Simulation summary

Calculations on electrons in LuBiO3 [Pnma] with HSE06+SOC yield an absolute Seebeck coefficient S(T = 900 K) at doping level N = 1e+18 cm⁻³ of -767 μV K⁻¹, an absolute Seebeck coefficient S(T = 900 K) at doping level N = 1e+19 cm⁻³ of -569 μV K⁻¹, an absolute Seebeck coefficient S(T = 900 K) at doping level N = 1e+20 cm⁻³ of -371 μV K⁻¹ and an absolute Seebeck coefficient S(T = 900 K) at doping level N = 1e+21 cm⁻³ of -177 μV K⁻¹.
With r2SCAN+rVV10, we obtain for rhombohedral GeP [R3m] (at 600 K) a cutoff frequency for 50% of the phonon heat transport of 82 cm⁻¹ and a cutoff frequency for 90% of the phonon heat transport of 143 cm⁻¹.
Calculations on orthorhombic Y5Si4 [Pnma] with DFT-r2SCAN yield a percent a-axis strain at 1% volumetric strain of 0.42, a Δb/b (%) per 1% ΔV/V of 0.33 and a Δc/c (%) per 1% ΔV/V of 0.26.
With DFT-r2SCAN, we obtain for orthorhombic Bi3TeO7 [C2221] (remark: has imaginary modes; without LO-TO splitting) a highest optical phonon frequency at Γ of 598 cm⁻¹.